Computed values

TaSe2 (R-3m), (0001)-plane biaxial strain: -0.8%
functional: r2SCAN+rVV10
density of states within about 0.2 eV of the Fermi energy: 0.507 states/eV per atom
Fermi velocity averaged over the Fermi surface: 5.261 10⁵ m/s